First-principles data

Within PBEsol, Cu2B2S3Se (Pc) (-3% uniaxial strain along [100]) is found to have an absorption edge at α = 10 μm⁻¹ of 2.694 eV, a reflectance R at λ = 589 nm of 31.02 %, a n at 589 nm of 3.514, an imaginary refractive index (589 nm) of 0.037, a n at 193 nm of 2.637 and an imaginary refractive index (193 nm) of 1.581.
Within TPSSh, ordered KAlSe1.5S0.5 (Pm) is found to have an absorption edge at α = 10 μm⁻¹ of 4.848 eV, a reflectance R at λ = 589 nm of 11.71 %, a n at 589 nm of 2.041, an imaginary refractive index (589 nm) of 0.000, a n at 193 nm of 2.679 and an imaginary refractive index (193 nm) of 1.287.
BaMgNH (P63mc) was studied in PBEsol, where its absorption edge at α = 10 μm⁻¹ equals 2.103 eV, its reflectance R at λ = 589 nm equals 33.69 %, its n at 589 nm equals 3.702, its imaginary refractive index (589 nm) equals 0.474, its n at 193 nm equals 2.036 and its imaginary refractive index (193 nm) equals 1.233.
OSr2Te (P4/nmm) was studied in MGGAC, where its absorption edge at α = 10 μm⁻¹ equals 3.888 eV, its reflectance R at λ = 589 nm equals 13.95 %, its n at 589 nm equals 2.192, its imaginary refractive index (589 nm) equals 0.000, its n at 193 nm equals 2.468 and its imaginary refractive index (193 nm) equals 1.511.
O6Sb2Te (Cmce) was studied in PBEsol, where its absorption edge at α = 10 μm⁻¹ equals 2.224 eV, its reflectance R at λ = 589 nm equals 24.04 %, its n at 589 nm equals 2.879, its imaginary refractive index (589 nm) equals 0.336, its n at 193 nm equals 2.354 and its imaginary refractive index (193 nm) equals 1.432.
Within PBEsol, Ac2HfN2Se2 (I4/mmm) (on the lattice of Ac2HfN2S2) is found to have an absorption edge at α = 10 μm⁻¹ of 2.373 eV, a reflectance R at λ = 589 nm of 29.97 %, a n at 589 nm of 3.380, an imaginary refractive index (589 nm) of 0.350, a n at 193 nm of 2.292 and an imaginary refractive index (193 nm) of 2.267.
cadmium titanium oxide (CdTiO3) (Pnma) was studied in evGW@r2SCAN, where its absorption edge at α = 10 μm⁻¹ equals 4.360 eV, its reflectance R at λ = 589 nm equals 16.66 %, its n at 589 nm equals 2.379, its imaginary refractive index (589 nm) equals 0.000, its n at 193 nm equals 1.732 and its imaginary refractive index (193 nm) equals 1.507.
Within rev-vdW-DF2, octahydridosilsesquioxane (H2O3Si2) (R-3) is found to have an absorption edge at α = 10 μm⁻¹ of 7.044 eV, a reflectance R at λ = 589 nm of 5.769 %, a n at 589 nm of 1.632, an imaginary refractive index (589 nm) of 0.000, a n at 193 nm of 1.986 and an imaginary refractive index (193 nm) of 0.001.
zircon scandium vanadate (-1.2% strain applied along the [001] axis) was studied in r2SCANh, where its absorption edge at α = 10 μm⁻¹ equals 4.818 eV, its reflectance R at λ = 589 nm equals 14.54 %, its n at 589 nm equals 2.232, its imaginary refractive index (589 nm) equals 0.000, its n at 193 nm equals 2.561 and its imaginary refractive index (193 nm) equals 0.964.
Within r2SCAN, ordered Hf2Zr0.5Ti0.5N2O3 (Cm) (P = 6 GPa) is found to have an absorption edge at α = 10 μm⁻¹ of 2.983 eV, a reflectance R at λ = 589 nm of 18.81 %, a n at 589 nm of 2.532, an imaginary refractive index (589 nm) of 0.000, a n at 193 nm of 2.426 and an imaginary refractive index (193 nm) of 1.027.
Al3GaP4S12Se4 (P1) was studied in HSE06, where its absorption edge at α = 10 μm⁻¹ equals 4.256 eV, its reflectance R at λ = 589 nm equals 16.90 %, its n at 589 nm equals 2.396, its imaginary refractive index (589 nm) equals 0.000, its n at 193 nm equals 2.335 and its imaginary refractive index (193 nm) equals 1.619.
Within PBEsol, AuTlI4 (C2/m) is found to have an absorption edge at α = 10 μm⁻¹ of 1.069 eV, a reflectance R at λ = 589 nm of 25.81 %, a n at 589 nm of 1.971, an imaginary refractive index (589 nm) of 1.341, a n at 193 nm of 1.281 and an imaginary refractive index (193 nm) of 1.310.
Within rev-vdW-DF2, CdI3 (C2) (+2.4% biaxial strain in the (100) plane) is found to have an absorption edge at α = 10 μm⁻¹ of 2.249 eV, a reflectance R at λ = 589 nm of 26.59 %, a n at 589 nm of 3.123, an imaginary refractive index (589 nm) of 0.139, a n at 193 nm of 2.123 and an imaginary refractive index (193 nm) of 1.191.
MgPb3Se3Te (Pmm2) was studied in PBEsol, where its absorption edge at α = 10 μm⁻¹ equals 1.342 eV, its reflectance R at λ = 589 nm equals 55.61 %, its n at 589 nm equals 5.766, its imaginary refractive index (589 nm) equals 2.486, its n at 193 nm equals 1.371 and its imaginary refractive index (193 nm) equals 1.720.
Within PBEsol, high-pressure clinoenstatite (MgSiO3) (C2/c) is found to have an absorption edge at α = 10 μm⁻¹ of 6.321 eV, a reflectance R at λ = 589 nm of 7.499 %, a n at 589 nm of 1.754, an imaginary refractive index (589 nm) of 0.000, a n at 193 nm of 2.025 and an imaginary refractive index (193 nm) of 0.158. In experiments on MgSiO3 (clinoenstatite), the refractive index is 1.66 (at 589 nm, single value).
low quartz (silicon dioxide) was studied in DD-RSH-CAM, where its absorption edge at α = 10 μm⁻¹ equals 12.43 eV, its reflectance R at λ = 589 nm equals 3.150 %, its n at 589 nm equals 1.432, its imaginary refractive index (589 nm) equals 0.000, its n at 193 nm equals 1.478 and its imaginary refractive index (193 nm) equals 0.000. As measured, SiO2 (P3221) has a refractive index of 1.553 (quartz, at 589.3 nm, 293 K).